Computed values

Formula; Space group; System; Method; Average DOS within approximately ±0.4 eV of the Fermi level [states/eV per atom]
RuO3 (ruthenium trioxide); P6_322; substitutional S impurity at the O site, 1 in 18; r2SCAN meta-GGA; 0.484
RbHg; P-1; -; r2SCAN+SOC; 0.561